Compound; Method; Remark; Result
asymmetric 43.1° grain boundary (3 -15 5)/(13 -9 3) (Σ37) in fcc Cu; r²SCAN; not checked against measurements; grain boundary formation energy 1.06 J/m^2
Σ37 (610)[001] symmetric tilt grain boundary in bcc W; GGA-PBEsol; the same calculation in r2SCAN missed its lab check; σGB (grain boundary energy) 2.293 J/m^2